Calculated properties

compound	symmetry	system	theory	result
technetium nitride (Tc7N)	R-3, #148	spin-orbit: if heavy	r2SCAN meta-GGA	ω_log (r2SCAN, with any SOC correction) 19.1 meV; r2SCAN London penetration depth λL in the clean limit, including any SOC correction 57 nm; coherence length ξ of the defect-free superconductor from r2SCAN, with any correction for spin-orbit interaction 20 nm; r2SCAN Fermi-surface spread of the superconducting gap Δk, including any spin-orbit correction 19 %; λ × mean-squared phonon energy from r2SCAN (SOC correction included, if any) 490 meV²
orthorhombic perovskite CaCoO3	-	(001) facet	r2SCAN meta-GGA	γ_surf 0.8 J m⁻²
Mg13GeO12	R-3m	-	r2SCAN meta-GGA	555 nm reflectivity contrast between light polarizations 22 points
TlBiNiMnO6	Pc, #7	-	r2SCAN meta-GGA	max. atomic moment 2.60 Bohr magnetons; saturation magnetic polarisation Js 0.52 T; FM stabilisation energy against the most favourable competing order 11 meV per magnetic atom
ZnGaON	P3m1, #156	-	r2SCAN meta-GGA	crystallographic density Dx 5.93 g cm⁻³; decomposition energy (negative if stable) -9 meV/atom; atomization energy per atom 4.14 eV/atom
Cs2SnBrCl5	I4mm, #107	-	r2SCAN meta-GGA	crystallographic density Dx 3.60 g cm⁻³; decomposition energy (negative if stable) 3 meV/atom; atomization energy per atom 3.12 eV/atom
Cu7O8	Immm	double counting: following, bands: r2scan, kelvin: 600	r²SCAN+DMFT at 600 K, paramagnetic, with an assumed rate for phonons	ρ(T = 600 K) calculated within DMFT 336 micro-ohm cm
intermetallic YCu4Zn	P-6m2, #187	-	r2SCAN meta-GGA	formation energy -0.2 eV/atom
SrO2	Cmce	-	HSE06 hybrid DFT	theoretical band gap 5.4 eV
titanium molybdenum germanide (TiMo2Ge)	Fm-3m, #225	(211) facet	GGA-PBEsol	workfunction 4.0 eV
spinel MgGa2O4	Fd-3m	-	r2SCAN meta-GGA	volume 10 A^3/atom
strontium calcium bismuth fluoride (Sr6CaBi2F10)	I4/mmm, #139	(103) facet	r2SCAN meta-GGA	γ_surf 0.6 J m⁻²
thulium sulfide (Tm5S7)	C2/m, #12	(101) facet	r²SCAN+rVV10	workfunction 3.9 eV
aluminum titanium oxide (AlTiO3)	R32, #155	-	r2SCAN meta-GGA	max. atomic moment 0.66 Bohr magnetons; saturation magnetic polarisation Js 0.25 T; FM stabilisation energy against the most favourable competing order 34 meV per magnetic atom
intermetallic Re4Al3	P4/nmm, #129	-	r2SCAN meta-GGA	percentage of the positive CTE contribution offset by negative-Grüneisen modes at 300 K (r2SCAN) 0.00 %; r2SCAN full-QHA average linear CTE at 300 K 6.1 ppm/°C
intermetallic YMnCo4	P-6m2, #187	(21-30) facet	r2SCAN meta-GGA	γ_surf 2.1 J m⁻²
CuHgZnGaSeS3	P1, #1	bands: hse06, direction: fastest, kelvin: 300, field: 100, length: 50	ensemble Monte Carlo (on r²SCAN's valleys corrected by HSE06)	transient electron drift velocity averaged over the initial 50 nm at 100 kV/cm 3.07 10⁷ cm/s; Monte Carlo electron mobility along the field 750 cm² V⁻¹ s⁻¹
intermetallic CaPt2Al2	I4/mmm, #139	(104) facet	r2SCAN meta-GGA	γ_surf 1.2 J m⁻²
sodium lithium niobium oxide (Na2Li2NbO4)	P2/c, #13	-	r2SCAN meta-GGA	shear modulus 19 GPa; elastic modulus (E) 52 GPa
actinium sesquioxide (Ac2O3)	C2/m, #12	temperature: 300	r2SCAN meta-GGA	highest principal lattice thermal conductivity (LTC) at 300 K from an r2SCAN phonon BTE calculation 2.19 W m-1 K-1; average LTC at 300 K excluding isotope scattering, from r2SCAN Boltzmann transport calculations 1.67 W m-1 K-1; four-phonon contribution to the total scattering rate of heat-carrying phonons at 300 K (BTE, r2SCAN) 16.5 %; phonon mean free path at 50% cumulative lattice thermal conductivity at 300 K (BTE, r2SCAN) 10.8 nm; κL along a at 300 K (BTE, r2SCAN) 1.39 W m-1 K-1; lattice thermal conductivity along the b axis at 300 K (BTE, r2SCAN) 2.19 W m-1 K-1
barium strontium indium selenide (Ba3Sr2In2Se6)	R-3m, #166	-	r2SCAN meta-GGA	formation energy -1.9 eV/atom
PtGeO4	P2/m, #10	-	HSE06 hybrid DFT	theoretical minimum direct band gap 1.43 eV
ZnGaAlO4	Imma	-	r2SCAN meta-GGA	theoretical band gap 3.9 eV
titanium germanide (TiGe)	Pnma, #62	-	GGA-PBEsol	bulk modulus B0 139 GPa
intermetallic V6ReFe3	R-3m, #166	(01-12) facet	r2SCAN meta-GGA	γ_surf 2.9 J m⁻²
zirconium technetium germanide (ZrTc4Ge3)	Im-3m, #229	-	r2SCAN meta-GGA	volume 15 A^3/atom
Ag2CdSiTe3S	Cm, #8	-	AMSET without the carriers' screening of phonons (r²SCAN's bands fitted to HSE06's, with spin-orbit coupling)	ratio of POP to total scattering rate for holes in the pristine crystal at T = 300 K 90 %; best-to-worst-axis S²σ ratio at 300 K from AMSET, at the hole concentration that maximises the best-axis S²σ 4.9; p-type PF_max (AMSET, best axis, 300 K) 15.6 μW/(cm K²); σ (p = 10¹⁹ cm⁻³, 300 K, AMSET) 64 S/cm; hole mobility at p = 10¹⁹ cm⁻³ and 300 K (AMSET) 40 cm² V⁻¹ s⁻¹
CuAlSi2P4	I-42m, #121	-	HSE06+D3	optical dielectric constant 9.33; lowest zone-center optical phonon frequency 127 1/cm; highest Γ-point phonon frequency including LO–TO splitting 563 1/cm
ErMg2SeS2	P-3m1, #164	-	r2SCAN meta-GGA	volume 19 A^3/atom
lanthanum tungsten oxide (La3WO7)	P2_1/m, #11	-	r²SCAN+U	volume 15 A^3/atom
potassium iron disulfide (KFeS2)	P2_1/c, #14	(100) facet	r2SCAN meta-GGA	γ_surf 0.1 J m⁻²
ZnGaAlSiN4	Pc, #7	-	r²SCAN+rVV10	bulk modulus B0 212 GPa